Calculated properties

crystal, system, functional, remark, ²⁷Al Fermi contact coupling A_iso [MHz], axial part b of the aluminum-27 hyperfine interaction (A∥ = A_iso + 2b) [MHz]
aluminum nitride, "Ge on the Al site paired with Ti on the Al site, charge -1, spin 1/2, about Cs symmetry, nucleus: Al with 4 N at 1.86 to 1.90 Å, 3.32 Å from the atom with the most spin, mean of 2 alike", DD-PBE0 on HSE06 geometries, the isotropic part lacks core polarization, 15.3, 1.20